We ran Boltzmann transport with scattering in proportion to the density of states (r²SCAN's bands fitted to HSE06's, with spin-orbit coupling) on zinc telluride (temperature: 900, bands: hse06, doping: 20) and found that its Seebeck coefficient α with DOS-proportional scattering at an n-type carrier density of 10²⁰ cm⁻³ and 900 K is 3 μV K⁻¹ and its thermopower at p = 10²⁰ cm⁻³ and T = 900 K with a scattering rate proportional to the density of states is 159 μV K⁻¹.